[MACE-MPA-0 (machine-learned potential)] trigonal C3CrNbTa [P3m1] (remark: without LO-TO splitting): ω_max(Γ) = 635 cm⁻¹
[PBEsol] FeCoNi2 [F-43m]: lattice parameter a = 5.565 Å, crystal density = 8.949 g/cc, average nearest-neighbor distance = 2.410 Å
[r2SCAN] orthorhombic O4SiSn [Cmmm], (001) biaxial strain, ε = +3%: energy difference ΔE with respect to the unstrained lattice = 21.91 meV atom⁻¹, average in-plane stress (tensile positive) = 11.35 GPa
[HSE06@PBE] rhombohedral BaCl2F2Hg [R-3m]: theoretical minimum vertical band gap = 4.546 eV
[PBEsol] monoclinic Cu2TiZr [Cm], -0.5% [001] uniaxial strain: theoretical band gap = 0.00 eV
[PBE] tetragonal Al2CoRh [P4/mmm], +1.5% [100] uniaxial strain: lowest Γ-point phonon frequency excluding acoustic modes (imaginary reported as negative) = 153.4 cm⁻¹
[PET-OMat-S (machine-learned potential)] K2NiF4-type Ba2O4Pb, under an applied pressure of 15 GPa: lowest Γ-point phonon frequency excluding acoustic modes (imaginary reported as negative) = 96.36 cm⁻¹
[PBE] orthorhombic O4TiW [Cmmm], +2% [010] uniaxial strain: longest O–X distance (X = first-shell neighbor) = 2.068 Å, average lateral strain = -0.325 %